{"compound": "monoclinic lead tin mercury selenide (PbSn₄HgSe₆)", "space_group": "P2/m, monoclinic", "method": "r2SCAN", "average of the 6 shortest interatomic distances from the Hg site [Å]": 2.995}
{"compound": "monoclinic Pb₂HgSTeSe", "space_group": "Cm, monoclinic", "method": "PBEsol", "average of the 6 shortest interatomic distances from the Hg site [Å]": 2.957}